{"formula": "tetragonal PdUSb₂", "sg": "P4/nmm", "case": "(001) in-plane biaxial strain of +2%", "xc": "LDA", "magnetic moment per atom [μB/atom]": 0.00}
{"formula": "tetragonal VPtGeSi", "sg": "P4mm", "xc": "TM", "remark": "doubtful", "Fermi velocity averaged over the Fermi surface [10⁵ m/s]": 3.347}
{"formula": "tetragonal PtNi₃Mn", "sg": "I4mm", "xc": "HSE06", "remark": "not the ground state; doubtful: it includes the strain energy of another functional's geometry", "E_form [eV/atom]": -0.21}
{"formula": "tetragonal NiCoRu₄Ta₂", "sg": "P4/mmm", "case": "uniaxial strain ε = -3% along [001]", "xc": "HSE06", "density of states N(E) averaged over approximately E_F ± 0.2 eV [states/eV per atom]": 0.620}